Calculated properties

According to HSEsol, Cs2KMoBr4F2 (I4/mmm) has a mean electron mass of 1.58 electron masses.

According to rVV10, AlCoH$_2$O$_4$ (Cm, #8) (remark: doubtful) has a mean electron mass of 0.74 electron masses.

At the r²SCAN level, Al$_6$BGaN$_8$ (P-4m2, #115) shows a mean electron mass of 0.42 electron masses.

According to LDA, LiSbSr (P4/nmm, #129) (remark: doubtful) has a mean electron mass of 0.17 electron masses.

At the mBEEF level, RbSr2TaO5 (Immm) shows a mean electron mass of 1.48 electron masses.

At the r²SCAN level, CsScTe$_2$ (P6$_3$/mmc, #194) shows a mean electron mass of 0.61 electron masses.

According to GGA-PBEsol, Na2N3Br (P4/mbm) has a mean electron mass of 0.53 electron masses.

According to r²SCAN+D3(BJ)-ATM, Ba$_2$BrClO$_2$Zn (I4mm, #107) has a mean electron mass of 0.39 electron masses.

According to TASK, B$_3$N$_5$Sc$_2$ (Imm2, #44) (remark: doubtful: the gap is so narrow that the bands may be inverted) has a mean electron mass of 0.30 electron masses.

At the r²SCAN level, Al$_4$As$_4$BSb (Imm2, #44) shows a mean electron mass of 0.24 electron masses.

According to MS1, NaAlSnTe2Se2 (C2) has a mean electron mass of 0.69 electron masses.

According to EV93, rhombohedral AlScBi2O6 (No. 148) has a mean electron mass of 0.53 electron masses.